Computed values

## YBiTe3 [Fddd], temperature: 600, bands: hse06, carriers: holes, doping: 19
strained cells' stresses (r²SCAN) results
AMSET input longitudinal modulus: 52 GPa

## Li2MgSiS4 [Pc]
r²SCAN+rVV10 results
net magnetization: 0.0 μB/atom

## NaHg2GaPo4 [I-42m]
r²SCAN+rVV10 results
ρ_calc: 7.39 g/cm3
energy above the lowest-energy combination of other phases: 59 meV atom⁻¹
cohesive energy: 2.15 eV/atom
D(EF): 0.01 per eV per atom

## Gd5Ru2O12 [C2/m]
DFT (r2SCAN) results
remark: without scattering by spins
phononic thermal conductivity κph parallel to the crystallographic a axis at 300 K from the BTE at the r2SCAN level: 8.92 W/(m·K)
r2SCAN lattice thermal conductivity κL in the b direction at 300 K from the phonon Boltzmann equation: 11.51 W/(m·K)
lattice thermal conductivity along the c axis at 300 K (BTE, r2SCAN): 8.10 W/(m·K)
average lattice thermal conductivity κL at 300 K without isotope scattering (Boltzmann transport equation, r2SCAN): 9.68 W/(m·K)
lattice thermal conductivity along the most conductive direction at 300 K (BTE, r2SCAN): 11.51 W/(m·K)